DFT results

crystal	space group	theory	remark	top optical phonon [cm-1]
RhAl7	P4/mmm	PBEsol	without LO-TO splitting	356